First-principles data

Formula; Space group; System; Functional; Remark; Result
ordered GeS0.25Te0.75; Pm; ε_[001] = +2%, uniaxial; rev-vdW-DF2; -; "energy relative to the unstrained cell 2.186 meV/atom; uniaxial stress, positive in tension 1.337 GPa"
indium monoselenide (InSe); -; ultrathin sheet; r²SCAN; without LO-TO splitting; highest zone-center phonon frequency 227 cm-1